formula & system & method & result \\
\hline
isolated neutral Kr–Bi diatomic system & energetically most favorable electronic state identified & scalar-relativistic r2SCAN & energy gap between the two lowest electronic configurations found at 0.35 Å 0.33 eV; energy gap between the two lowest electronic configurations found at 0.4 Å 0.37 eV; energy gap between the two lowest electronic configurations found at 0.45 Å 0.55 eV; energy gap between the two lowest electronic configurations found at 0.5 Å 0.02 eV; energy gap between the two lowest electronic configurations found at 0.6 Å 0.01 eV; energy gap between the two lowest electronic configurations found at 0.7 Å 0.14 eV \\
isolated neutral Rb–I diatomic system & energetically most favorable electronic state identified & scalar-relativistic r2SCAN & energy gap between the two lowest electronic configurations found at 1 Å 0.65 eV; energy gap between the two lowest electronic configurations found at 1.1 Å 0.58 eV; energy gap between the two lowest electronic configurations found at 1.2 Å 0.07 eV; energy gap between the two lowest electronic configurations found at 1.3 Å 0.52 eV; energy gap between the two lowest electronic configurations found at 1.4 Å 0.17 eV; energy gap between the two lowest electronic configurations found at 1.5 Å 0.39 eV \\
isolated neutral H–Te diatomic system & energetically most favorable electronic state identified & scalar-relativistic r2SCAN & energy gap between the two lowest electronic configurations found at 0.05 Å 0.20 eV; energy gap between the two lowest electronic configurations found at 0.07 Å 0.25 eV; energy gap between the two lowest electronic configurations found at 0.1 Å 0.38 eV; energy gap between the two lowest electronic configurations found at 0.125 Å 0.43 eV; energy gap between the two lowest electronic configurations found at 0.15 Å 0.43 eV; energy gap between the two lowest electronic configurations found at 0.2 Å 0.53 eV \\
isolated neutral He–Se diatomic system & energetically most favorable electronic state identified & scalar-relativistic r2SCAN & energy gap between the two lowest electronic configurations found at 2.8 Å 0.09 eV \\
an isolated pair of neutral H and Pt atoms & lowest electronic state found & scalar-relativistic r2SCAN & energy gap between the two lowest electronic configurations found at 1.3 Å 0.04 eV \\
isolated neutral He–B diatomic system & energetically most favorable electronic state identified & scalar-relativistic r2SCAN & energy gap between the two lowest electronic configurations found at 0.35 Å 0.32 eV; energy gap between the two lowest electronic configurations found at 0.4 Å 0.49 eV; energy gap between the two lowest electronic configurations found at 0.45 Å 0.61 eV; energy gap between the two lowest electronic configurations found at 0.5 Å 0.68 eV; energy gap between the two lowest electronic configurations found at 0.6 Å 0.70 eV; energy gap between the two lowest electronic configurations found at 0.7 Å 0.61 eV \\
an isolated pair of neutral Ti and Sn atoms & lowest electronic state found & scalar-relativistic r2SCAN & energy gap between the two lowest electronic configurations found at 2 Å 0.03 eV; energy gap between the two lowest electronic configurations found at 2.2 Å 0.20 eV; energy gap between the two lowest electronic configurations found at 2.4 Å 0.16 eV \\
isolated neutral O–Rh diatomic system & energetically most favorable electronic state identified & scalar-relativistic r2SCAN & energy gap between the two lowest electronic configurations found at 1 Å 0.10 eV; energy gap between the two lowest electronic configurations found at 1.1 Å 0.18 eV; energy gap between the two lowest electronic configurations found at 1.2 Å 0.52 eV; energy gap between the two lowest electronic configurations found at 1.3 Å 0.83 eV \\